Computed values

crystal & space group & system & theory & remark & ΔH$_f$ [eV per atom] \\
\hline
tetragonal Ga$_2$CuIr$_2$CrTi$_2$ & P$\bar{4}$m2 & - & SevenNet-l3i5 (machine-learned potential) & - & -0.58 \\
hexagonal RhBaO$_3$ & P6$_3$/mmc & - & HSE & - & -1.65 \\
Ga5Al2N7 & Imm2 & Imm2 order with 29% unlike pairs & r²SCAN & - & -0.95 \\
YPt4Ag & F-43m & - & RPA@r2SCAN & doubtful: it includes the strain energy of another functional's geometry & -0.73 \\
Hf2AlC MAX phase & P63/mmc & - & PET-MAD-S 1.6 (machine-learned potential) & - & -0.80 \\
AuAlTeSe & P4mm & - & SevenNet-l3i5 (machine-learned potential) & - & -0.20 \\
CuCd2GaTe4 & I-42m & - & GGA-PBEsol & - & -0.30 \\
tetragonal MnCs$_2$Br$_4$ & I4/mmm & - & r²SCAN & not the ground state & -1.84 \\
rhombohedral Al$_2$In$_3$N$_2$P$_3$ & R3m & - & PET-MAD-S 1.6 (machine-learned potential) & - & -0.38 \\
Hg6SSeTe4 & No. 156 & - & GGA-PBEsol & - & -0.13 \\
orthorhombic V$_2$ZrC$_2$ & Immm & - & HSE & - & -0.81 \\
tetragonal Lu$_2$AsO$_2$ & I4/mmm & - & SevenNet-0 (machine-learned potential) & - & -2.74 \\
tetragonal Al$_6$CrTi & P4/mmm & - & LDA & doubtful & -0.27 \\
cubic Cd$_3$BeS$_4$ & P$\bar{4}$3m & - & GGA-PBEsol & - & -0.70 \\
orthorhombic SnCdS$_2$ & Amm2 & - & rVV10 & - & -0.50 \\
tetragonal Ni$_2$Pt$_7$Cu$_5$W$_2$ & I$\bar{4}$2m & - & MS1 & doubtful: it includes the strain energy of another functional's geometry & -0.09 \\
Cd2Sn2HgTe5 & Cm & - & GGA-PBEsol & - & -0.25 \\
tetragonal CdMgLi$_2$As$_2$ & P$\bar{4}$m2 & - & GGA-PBEsol & - & -0.60 \\
orthorhombic Hg$_4$SnSeTe$_4$ & Imm2 & - & PET-OMat-S (machine-learned potential) & - & -0.16 \\
trigonal ordered Ti$_{1.5}$Hf$_{1.5}$C$_2$ & P3m1 & - & r²SCAN & - & -0.85 \\
rhombohedral Al$_2$CoFe$_4$ & R$\bar{3}$m & - & LDA & - & -0.29 \\
trigonal MoTa$_3$N$_2$ & P$\bar{3}$m1 & P$\bar{3}$m1-ordered, unlike-pair fraction 25% & HSE & doubtful: it includes the strain energy of another functional's geometry & -0.67 \\
orthorhombic Ni$_7$PtCoPd$_3$ & Pmm2 & - & PET-OMat-S (machine-learned potential) & - & 0.02 \\
Ga4TeSeS2 & No. 1 & - & r2SCAN+D3(BJ) & - & -0.66 \\
trigonal HgCdPb$_2$Se$_4$ & P3m1 & - & LDA & doubtful: it includes the strain energy of another functional's geometry & -0.28 \\
trigonal Sn$_2$Sc$_6$C & P$\bar{3}$m1 & - & r2SCAN+rVV10 & doubtful: it includes the strain energy of another functional's geometry & -0.70 \\
Ca2IrZnC & P4/mmm & - & GGA-PBEsol & - & -0.24 \\
ZrMo2SiC4 & P3m1 & - & LAK & doubtful: it includes the strain energy of another functional's geometry & 0.07 \\
In2B3P2Sb3 & R3m & - & r²SCAN & - & 0.25 \\
monoclinic Zn$_3$Mg$_2$Se$_3$Te$_2$ & Cm & - & HSE & - & -0.94 \\
hexagonal MoNb$_2$Se$_4$Te$_2$ & P$\bar{6}$m2 & - & vdW-DF-cx & doubtful: it includes the strain energy of another functional's geometry & -0.65 \\
rhombohedral Pb$_2$CaBr$_6$ & R$\bar{3}$m & - & rev-vdW-DF2 & doubtful: it includes the strain energy of another functional's geometry & -1.53 \\